* a-InZnO (In:Zn = 1:5), O atom (bonded to 1 In and 3 Zn at 1.92 to 2.08 Å), quenched, defect-free, sample ID 5: HSE06 on r2SCAN geometries (remark: such values missed their lab check; a learned potential made the glass) NQCC C_Q for ¹⁷O 1.62 MHz